the strontium hafnium oxide Sr6HfO8 (space group Fm-3m) was studied in SCAN, where its formation enthalpy equals -3.18 eV per atom.

Within DFT-PBEsol, the cobalt gallium germanide Co2GaGe2 (space group P-3m1) is found to have a formation enthalpy of -0.28 eV per atom.

Within DFT-r2SCAN, the cadmium tantalum niobium oxide Cd2TaNbO7 (space group Imma) is found to have a formation enthalpy of -2.43 eV per atom.

Within DFT-r2SCAN, the yttrium thorium germanide YThGe2 (space group Cmcm) is found to have a formation enthalpy of -0.93 eV per atom.

Cu3Hf5In3Pb2Pt2 (space group Cm) was studied in r²SCAN+rVV10, where its formation enthalpy equals -0.44 eV per atom.

Within DFT-r2SCAN, Rh3Zn2P (space group P4132) is found to have a formation enthalpy of -0.51 eV per atom.

Cl8LiO4ScU2 (space group C2/m) was studied in r²SCAN+rVV10, where its formation enthalpy equals -2.54 eV per atom.

Within DFT-r2SCAN, cubic O3Tm2 is found to have a formation enthalpy of -4.01 eV per atom. When it is measured, the formation enthalpy is -1888.7 kJ/mol (cubic, 298 K).

Within PBE0, the lithium aluminum oxide LiAlO2 (space group I-42d) is found to have a formation enthalpy of -2.83 eV per atom. In the lab, LiAlO2 (γ, P41212) shows a formation enthalpy of -1188.7 kJ/mol (298.15 K, solution calorimetry).

Within r²SCAN+rVV10, La3Cu3Bi4 (space group I-43d) is found to have a formation enthalpy of -0.78 eV per atom.

Within r²SCAN+rVV10, KV2Mo2O8(AsO4) (space group P1) is found to have a formation enthalpy of -2.18 eV per atom.

CsTa26Nb4S4 (space group I4/mmm) was studied in DFT-r2SCAN, where its formation enthalpy equals -0.30 eV per atom.

Li2ZnGeO4 (space group Pc) was studied in DFT-r2SCAN, where its formation enthalpy equals -2.04 eV per atom.

Within DFT-r2SCAN, the Th-Pd-Au compound Th5Pd2Au (space group I4/mcm) is found to have a formation enthalpy of -0.50 eV per atom.

Within DFT-r2SCAN, the cesium yttrium iodide Cs3Y2I9 (space group P63/mmc) is found to have a formation enthalpy of -1.74 eV per atom.

KLi2AgP2O7 (space group C2221) was studied in r²SCAN+rVV10, where its formation enthalpy equals -2.27 eV per atom.